r²SCAN+SOC predicts that the Ba$_2$PI (11$\bar{2}$0) surface (space group R$\bar{3}$m) (9.4 Å thin film) (remark: doubtful: it includes the strain energy of another functional's geometry) has a surface formation energy of 0.6 J m-2. PBEsol predicts that a (110) slab of MgCdTe$_2$ (magnesium cadmium telluride) (space group Pmc2$_1$) (4.0 Å thin film) has a surface formation energy of 0.3 J m-2. HSE06 predicts that a (001) slab of Ag$_2$Te$_3$ (silver telluride) (space group Immm) (14.9 Å thin film) (remark: doubtful: it includes the strain energy of another functional's geometry) has a surface formation energy of 0.2 J m-2. LDA predicts that the (110) surface of CdSnSb2 (space group I-42d) (4.6 Å film) (remark: doubtful: it includes the strain energy of another functional's geometry) has a surface formation energy of 0.5 J m-2.